Calculated properties

With DFT-PBE, we obtain for Nb2CN (Imma) (remark: doubtful) an average DOS within approximately ±0.4 eV of the Fermi level of 0.435 states/eV per atom. With DFT-PBEsol, we obtain for SnSi5 (P-6m2) an average DOS within approximately ±0.4 eV of the Fermi level of 0.125 states/eV per atom. With PW91, we obtain for FePtNi2 (Pmm2) (+1.5% uniaxial strain along [100]) an average DOS within approximately ±0.4 eV of the Fermi level of 0.915 states/eV per atom, a spin polarization P close to the Fermi level of -53.24 % and a max. atomic spin moment m_s of 3.049 Bohr magnetons. Calculations on tetragonal cobalt nickel silicide CoNiSi4 (P4/nmm, no. 129) with DFT (r2SCAN) yield an average DOS within approximately ±0.4 eV of the Fermi level of 0.182 states/eV per atom. Calculations on tetragonal hafnium zirconium niobium oxide Hf2ZrNbO8 (P-4m2, no. 115) with WC (remark: doubtful) yield an average DOS within approximately ±0.4 eV of the Fermi level of 0.261 states/eV per atom. Calculations on monoclinic TiMoSe2Te2 (Pm, no. 6) (at 0.5 GPa) with PBE+D3(BJ) yield an average DOS within approximately ±0.4 eV of the Fermi level of 0.636 states/eV per atom. With DFT-PBEsol, we obtain for monoclinic Ir4Ni4Ge3Si5 (Pm, no. 6) (+5.4% shear strain between [100] and [001]) an average DOS within approximately ±0.4 eV of the Fermi level of 0.342 states/eV per atom, an elastic strain energy of 14.30 meV per atom and a τ of 6.183 GPa. Calculations on rhombohedral hafnium titanium carbide Hf6TiC7 (R-3m, no. 166) with DFT-PBE yield an average DOS within approximately ±0.4 eV of the Fermi level of 0.155 states/eV per atom. With DFT-PBE, we obtain for tetragonal YSbGa4Al2N8 (I-4m2, no. 119) an average DOS within approximately ±0.4 eV of the Fermi level of 0.130 states/eV per atom. Calculations on orthorhombic AuAg9In2 intermetallic (Cmmm, no. 65) (at 12 GPa) with PBE+D3(BJ) yield an average DOS within approximately ±0.4 eV of the Fermi level of 0.282 states/eV per atom. Calculations on rhombohedral cobalt nickel silicide Co3Ni2Si10 (R-3m, no. 166) (-3% uniaxial strain along [1-100], other dimensions held) with DFT (r2SCAN) yield an average DOS within approximately ±0.4 eV of the Fermi level of 0.202 states/eV per atom, an elastic strain energy of 11.89 meV per atom and a σ_uniaxial (tensile > 0) of -10.46 GPa. Calculations on ZrTiSi4 (C2/m) with DFT-PBEsol yield an average DOS within approximately ±0.4 eV of the Fermi level of 0.289 states/eV per atom. With DFT (r2SCAN), we obtain for cubic tantalum carbide Ta2C (Fd-3m, no. 227) (remark: doubtful: the average over energy may be far from the value at the Fermi level itself, and can even change the other way) an average DOS within approximately ±0.4 eV of the Fermi level of 0.648 states/eV per atom. Calculations on Hf2SSe2Te (P3m1) (P3m1 order with 30% unlike pairs) with DFT-PBE yield an average DOS within approximately ±0.4 eV of the Fermi level of 0.155 states/eV per atom. With PW91, we obtain for CoRh2CuAl8 (Cmmm) an average DOS within approximately ±0.4 eV of the Fermi level of 0.414 states/eV per atom. With optB88-vdW, we obtain for hexagonal niobium phosphide Nb5P6 (P63/mcm, no. 193) an average DOS within approximately ±0.4 eV of the Fermi level of 0.511 states/eV per atom.